## diamond (C), gold interstitial
r2SCAN meta-GGA results
remark: the guest may have taken a host atom's site
nearest-neighbor Au-C distance (charge state +2): 1.90 Å